Computed values

According to finite-field PBEsol, those unreacted N-H bonds that were held in place (23 per cell) around the step N-H* + SiMe3Cl → N-SiMe3* + HCl on (0001) surface of β-Si3N4 bearing 6.0 NH2 and 6.0 NH per square nanometer (cell area 1.5 nm²) (remark: not checked against measurements; each bond is taken as a local mode) has a summed infrared intensity of their stretches (before the step, field normal to the surface) of 241 km/mol.

According to finite-field PBEsol, those unreacted O-H bonds that were held in place (2 per cell) around the step O-H* + SiMe3(NEt2) → O-SiMe2(NEt2)* + CH4 on amorphous SiO2 with 4.1 OH/nm² (cell area 1.5 nm²) (remark: not checked against measurements; one small patch, and a learned potential made the glass; the product may have lower forms; each bond is taken as a local mode) has a summed infrared intensity of their stretches (after the step, field normal to the surface) of 11 km/mol.